First-principles data

InGaZnO4 in the amorphous state, Zn atom (bonded to 5 O; 3.81 Å from the defect) at an O vacancy holding one H (charge -1; as H on metal; the missing O was bonded to 1 In and 3 Ga; nearest metals Ga at 2.0 Å, Ga at 2.2 Å, Ga at 2.5 Å, In at 2.5 Å and In at 2.9 Å)
functional: r2SCAN meta-GGA
remark: such values missed their lab check; a learned potential made the glass; metals trap two of the electrons, and in HSE06 such forms are almost never as stable as charge +1
quadrupole coupling C_Q of ⁶⁷Zn: 16.5 MHz
field-gradient asymmetry η: 0.85